[PBEsol ΔSCF on r2SCAN+rVV10 geometries] non-crystalline SiO2 carrying 4.1 Si-CH3 terminations per nm² of surface, C atom (in C2H4O; bonded to 3 H and C) of reacted MeCHO (turned into C3H7O (with CH3 from the slab, on Si)), coverage = 0.69/nm2 (remark: not checked against measurements; one small patch, and a learned potential made the glass; other products may be lower): core-level C 1s binding-energy shift (relative to C bonded to 3 H and C in gaseous MeCHO) = -1.90 eV